First-principles data

* amorphous-phase GeO₂, reaction Ge-O + HF → Ge-F + H-O of one molecule with one Ge-O bond, one typical bond, r = 1.75 Å, θ(Ge–O–Ge) = 132°, nearest neighbors of attacked Ge: 4 O, of leaving O: 2 Ge: r2SCAN+rVV10 (remark: a learned potential made the glass) zero-point contribution to the precursor-state energy (referenced to the gas-phase molecule and pristine glass) 0.07 eV